First-principles data

OSiO(a) → SiO(a) + O(a) on the Mo(321) facet; harmonic transition-state theory on rev-vdW-DF2 (remark: this method missed its lab check on barriers); log10 of the rate constant of the forward reaction in s⁻¹ at 200 °C 10.1; log10 of the rate constant of the forward reaction in s⁻¹ at 300 °C 10.6; log10 of the rate constant of the forward reaction in s⁻¹ at 400 °C 11.0; log10 kb (s⁻¹ per site, unit coverages) at 300 °C 3.0
fragmentation of Si(CH3)2(OC(CH3)(CHC(CH3)(O))) adsorbed on Ru(0001) into the surface species Si(CH3)2 and 2,4-pentanedionate, acac: acetylacetonate; harmonic transition-state theory on optB88-vdW//rev-vdW-DF2 (remark: the same calculation in rev-vdW-DF2 missed its lab check on barriers); log10 of the rate constant of the forward reaction in s⁻¹ at 200 °C 8.2; log10 of the rate constant of the forward reaction in s⁻¹ at 300 °C 9.1; log10 of the rate constant of the forward reaction in s⁻¹ at 400 °C 9.7; log10 kb (s⁻¹ per site, unit coverages) at 300 °C 9.2